First-principles data

Formula, Symmetry, Case, Theory, Remark, Result
"dehydrated amorphous SiO2 with strained, exposed Si sites and 1.4 free OH/nm²", -, "surface Si atom (bonded to 4 O, and to N of the adsorbate; 1.5 Å below the adsorbate-free surface's top heavy atom) beside intact adsorbed 1,2,4-triazole, coverage 0.69 per nm²", r2SCAN+rVV10, "one small patch, and a learned potential made the glass; the surface is metastable, as it has a lower form", smallest bond length d(Si–O) 1.69 Å; Si-O bond length (max) 1.74 Å; Si–N bond length to the adsorbate 1.88 Å
Co at a Sc site of the [1-10] Σ3 (112) symmetric tilt grain boundary in ordered L1_2 Al3Sc, -, "substituting on the most compressed Sc site, one solute atom per 1.64 nm²", r2SCAN, not checked against measurements, "solute binding energy relative to a substitutional site in bulk Al3Sc, negative if bound -1.28 eV"
gaseous MoO(NMe2)2, -, name: bis(dimethylamido)oxomolybdenum, binary-encounter-Bethe (BEB) theory on Hartree-Fock orbitals with an ωB97M-V threshold, not checked against measurements; Hartree-Fock's electronic state may differ from DFT's, ⟨σ_ion v⟩ for Maxwellian electrons at kT_e = 2 eV 1.4e-15 m³/s; ⟨σ_ion v⟩ for Maxwellian electrons at kT_e = 3 eV 6.9e-15 m³/s; ⟨σ_ion v⟩ for Maxwellian electrons at kT_e = 5 eV 3.3e-14 m³/s; ⟨σ_ion v⟩ for Maxwellian electrons at kT_e = 10 eV 1.5e-13 m³/s
wurtzite AlN, P63mc, "P on N's site, in its lowest form at each charge", HSE06, not checked against measurements, "relaxation volume in charge state 0 15.2 Å³; dE_f/dε for biaxial strain in the (001) plane, tension positive, q = 0 -296 meV/%; strain coefficient of the formation energy for uniaxial stress along [100], tension positive, charge state q = 0 -105 meV/%"
"Ge(100)-(2×1):H,OH (one of each per dimer, OH at the same end of every dimer in a row)", -, "band of the antisymmetric deformation of CH3 bonded to Si (6 modes per cell) at the reacting site after the step O-H* + SiMe3(NMe2) → O-SiMe3* + HNMe2, 1.3 nm² cell", rev-vdW-DF2, not checked against measurements; the product may have lower forms, absolute IR intensity A per cell (E-field perpendicular to the surface) 4.5 km/mol
additional H atom in a-Ti42Si8N50, -, mean over cells, r2SCAN on a learned potential's geometries, a learned potential made the glass, mean hop length along the easiest endless path 1.7 Å
free-standing θ-Al2O3(100) slab (C2/m) with 6 cation layers, -, "indexed on a 11.8 × 2.9 × 5.6 Å cell, 2×1 cell, with 2 HCl taken up on each face per 33 Å² cell", r2SCAN+rVV10, not checked against measurements, "d_1,2 (cation layers numbered from the surface, mean of both surfaces) 2.852 Å; d_2,3 (cation layers numbered from the surface, mean of both surfaces) 2.867 Å; d_3,4 (cation layers numbered from the surface, mean of both surfaces) 2.843 Å"
MoOF⁻ + F dissociation channel of electron attachment to an isolated MoOF2 molecule, -, -, ωB97M-V//ωB97X-D3(BJ), not checked against measurements, thermodynamic energy threshold E_thr at 0 K 4.20 eV
amorphous Si3N4 with 4.3×10¹⁴ cm⁻² NH2 and 4.3×10¹⁴ cm⁻² NH, -, "reaction N-H* + HfCp(NMe2)3 → N-Hf(C5H5)(NMe2)2* + HNMe2 (HfCp(NMe2)3 = (cyclopentadienyl)tris(dimethylamido)hafnium) at a full inhibitor layer of butyltrihydroxysilane (bound by Si(nBu)(OH)3 + NH2* → SiC4H11O3* + NH3; 3.4 per nm²), less one molecule per cell,, 1.16 nm² cell", r2SCAN+rVV10, an unconfirmed saddle; one patch of a glass that a learned potential made; the reference layer relaxed to a lower form; the slab has a lower form, transition-state Bader charge of the reacting H atom 0.45 e; transition-state Bader charge of the reacting Hf atom 2.40 e
HfO2/SiO2 gate stack on Si(110), -, O atom (bonded to 1 H at 0.97 Å and 2 Hf at 2.08 to 2.10 Å; bonded to the added H; 1.6 Å into the amorphous HfO2 from the SiO2/HfO2 interface nearest the channel's lower face) at interstitial H (charge +1; 1.0 Å into the amorphous HfO2 from the SiO2/HfO2 interface nearest the channel's lower face) in a stack, r2SCAN ΔSCF on HSE06 geometries, atoms' shifts narrowly missed their lab check; one small model of the interface, O 1s core-level shift relative to the same atom in the defect-free structure 2.65 eV
"BCl3 on OH-terminated 4H-SiC(0001), all top-layer Si dangling bonds capped by OH", -, "coverage 1.02 per nm², intact", HSE06-D3//r2SCAN+rVV10, not checked against measurements; an idealized termination, binding energy to the surface (negative if bound) -0.39 eV
clean Cu(111), -, "reaction HfCp(NMe2)3 → C11H22HfN3* + H* (by C-H scission; HfCp(NMe2)3 = (cyclopentadienyl)tris(dimethylamido)hafnium) at a full inhibitor layer of 2,2,6,6-tetramethyl-3,5-heptanedione (enol) (bound by Hthd → C11H19O2* + ½ H2; 1.3 per nm²), 1.48 nm² cell", r2SCAN+rVV10, "the inhibitors move aside, over an unknown barrier", reacting C-H distance at the transition state 1.90 Å; reacting H-Cu distance at the transition state 1.82 Å; reacting C-Cu distance at the transition state 3.53 Å